DFT results

1. Ca4Ni3C5 in C2/m, dilute solid solution of cobalt: DFT-r2SCAN (remark: it replaces Ni; with a chemical potential of -0.28 eV for the replaced atom) dissolution energy from the elemental solute 0.13 eV
2. D03 Ta3W in Fm-3m, dilute solid solution of bismuth: DFT-r2SCAN (remark: it replaces W; with a chemical potential of -0.21 eV for the replaced atom) dissolution energy from the elemental solute 0.99 eV
3. ZrCu4Ag in F-43m, dilute solid solution of ruthenium: DFT-r2SCAN (remark: it replaces Ag; with a chemical potential of -0.14 eV for the replaced atom) dissolution energy from the elemental solute -0.50 eV
4. tetragonal Nb5Ge3, dilute boron at the germanium position: DFT-r2SCAN (remark: with a chemical potential of -1.01 eV for the replaced atom) dissolution energy from the elemental solute -0.68 eV
5. NiPt3Si4 in P2_1/m, dilute solid solution of iridium: DFT-r2SCAN (remark: it replaces Ni; with a chemical potential of -0.9 eV for the replaced atom) dissolution energy from the elemental solute -1.78 eV
6. SrPdIn4 in Cmcm, dilute solid solution of scandium: DFT-r2SCAN (remark: it replaces Sr; with a chemical potential of -1.53 eV for the replaced atom) dissolution energy from the elemental solute -0.50 eV
7. L10 NiPt, dilute solid solution of titanium: DFT-r2SCAN (remark: it replaces Ni; with a chemical potential of -0.16 eV for the replaced atom) dissolution energy from the elemental solute -2.97 eV
8. Zr6RhTe2 in P-62m, dilute solid solution of iron: DFT-r2SCAN (remark: it replaces Rh; with a chemical potential of -2.0 eV for the replaced atom) dissolution energy from the elemental solute -0.25 eV